Within r²SCAN, InGaAsP [P-4m2] (+1.5% uniaxial strain along [001]) (remark: without LO-TO splitting) is found to have a top optical phonon of 347 cm⁻¹.
Li2HgBr4 [I-42m] (at 0.5 GPa) was studied in r²SCAN (remark: without LO-TO splitting), where its top optical phonon equals 330 cm⁻¹.